First-principles data

| formula | space group | method | remark | result |
|---|---|---|---|---|
| Pb (111)/1L PtS2 | - | r2SCAN+rVV10 with HSE06 band edges | this method failed a lab check: a barrier's change between two contacts, against spectra | Φ_Bn 0.790 eV; Φ_Bp 1.86 eV |
| NaTa0.25Sb0.75O3/BiGaO3 heterojunction, coherently strained to (001)-oriented NdGaO3 | - | a dielectric-dependent hybrid with spin–orbit coupling | this method failed a lab check: barrier for electrons | conduction band offset ΔE_c (positive if lower in NaTa0.25Sb0.75O3) 0.366 eV |
| PbTi3O7 | P21/m, no. 11 | an optimally tuned hybrid (PBE-based, with a spin-orbit correction) | - | min. direct gap minus E_g (optimally tuned hybrid DFT) 0.36 eV |
| Y2B2O | R-3m, no. 166 | r2SCAN | - | shear modulus 131 GPa; tensile modulus 308 GPa |
| VS2/1L SnSe | - | r2SCAN+rVV10 with HSE06 band edges | this method failed a lab check: a barrier's change between two contacts, against spectra | Φ_Bn 1.52 eV; Φ_Bp 0.0289 eV |
| rhombohedral La2GeI2 (0001) on cubic CdTe (111)A, fit 2 | - | r2SCAN+rVV10 with HSE06 band edges | - | valence band offset ΔE_v (positive if lower in CdTe) -0.463 eV; conduction band offset ΔE_c (positive if lower in CdTe) -1.12 eV |
| tetragonal Mo2N (101)/cubic CdF2 (111) Schottky contact | - | r2SCAN+rVV10 with HSE06 band edges | this method failed a lab check: a barrier's change between two metals on one substrate | Φ_Bn 0.0507 eV; Φ_Bp 5.17 eV |
| film of hexagonal MnSb (10-10) on cubic BaZrO3 (100), fit 2 | - | r2SCAN+rVV10 | - | minimum interfacial distance 2.26 Å; interface dipole potential step ΔV 2.75 eV |
| cubic LiF (100) on cubic GaN (100) | - | r2SCAN+rVV10 with HSE06 band edges | - | valence band offset ΔE_v (positive if lower in GaN) -5.32 eV; conduction band offset ΔE_c (positive if lower in GaN) 3.52 eV |
| Hf9CdSn2 | P4/mmm, no. 123 | r2SCAN | - | atomic volume 21.4 A^3/atom |
| film of cubic SrTiO3 (100) on cubic MgSc2S4 (100) | - | r2SCAN+rVV10 | - | W_sep 1.05 J/m^2; minimum interfacial distance 2.09 Å; interface dipole potential step ΔV -1.57 eV |
| In (101)/1L PbI2 | - | r2SCAN+rVV10 | - | unrelaxed interfacial cleavage energy 0.247 J/m^2; interlayer distance 3.57 Å; work function Φ of the contact 3.95 eV; change in vacuum level upon adsorption of the 2D material -0.0598 eV |
| P63/mmc Cr2AlC(0001) on P42/nmc HfO2(101) | - | r2SCAN+rVV10 | - | minimum interfacial distance 2.02 Å; interface dipole potential step ΔV 0.385 eV |
| rhombohedral Pt3Te4 (0001)/cubic ZnSe (111)A Schottky contact | - | r2SCAN+rVV10 with HSE06 band edges | this method failed a lab check: a barrier's change between two metals on one substrate | Φ_Bn 1.87 eV; Φ_Bp 0.476 eV |
| P4/nmm PrOBr(001) on Fd-3m ZnGa2O4(100) | - | r2SCAN+rVV10 | - | minimum interfacial distance 2.40 Å; interface dipole potential step ΔV -0.103 eV |
| film of trigonal MgO2H2 (0001) on cubic Mg2Sn (111) | - | r2SCAN+rVV10 | - | W_sep 0.514 J/m^2; minimum interfacial distance 2.12 Å; interface dipole potential step ΔV -2.91 eV |